First-principles data

PET-OMAD-S (machine-learned potential) run on TaAgInSn (Pmmm) finished: enthalpy of formation = 0.2 eV per atom
PET-OMAD-S (machine-learned potential) run on Cd2K2STe2 (C2/m) finished: enthalpy of formation = -0.8 eV per atom